DFT results

DFT (PBEsol) run on PdPt₃Si₄ (space group No. 38), +2% uniaxial strain along [010] finished: length of lattice vector a = 3.365 Å, lattice parameter b = 6.895 Å, cell parameter along the c axis = 9.875 Å, calculated density = 11.65 g/cc, mean NN distance = 2.428 Å, minimum distance from Pd to its nearest neighbors = 2.433 Å
PET-OMat-S (machine-learned potential) run on TiSn₃S₄Te₄ (space group No. 160), -1.6% biaxial strain in the (0001) plane finished: average volume per atom = 28.4 Å³/atom